Calculated properties

[r²SCAN ΔSCF on r²SCAN+rVV10 geometries] clean (0001) surface of ruthenium, surface Ru atom (bonded to 9 Ru, and to O of the adsorbate; 0.1 Å above the adsorbate-free surface's top heavy atom; one of 2 alike) beside intact adsorbed (3-aminopropyl)triethoxysilane, at a coverage of 0.63/nm² (remark: its lab check passed, but had no case like this): Ru 3d5/2 binding energy (referenced to the Fermi level, calibrated to one measured line) = 279.75 eV, EB(Ru 3d5/2) − EB(substrate Ru 3d5/2) = -0.25 eV, Ru 3d5/2 CLS in the initial-state approximation, relative to the substrate peak = -0.18 eV, core-hole screening contribution to the Ru 3d5/2 BE shift relative to the substrate signal = -0.07 eV